{"formula": "AlN(10-10) passivated with a single OH on every outermost Al and a single H on every outermost N", "case": "etch step *Al + *NH + HF(g) + HF(g) → *Al-F + *NH-H + HF(g) (HF splitting its H-F bond over Al and NH, with a second HF as the proton's relay), A_cell = 0.93 nm²", "xc": "r2SCAN+rVV10", "remark": "other bonds change too; the saddle covers only a later part of the step; the surface is metastable, as it has a lower form; charges from the smooth valence density", "Bader charge on the reacting Al in the TS [e]": 2.44, "Bader charge on the reacting N in the TS [e]": -2.06}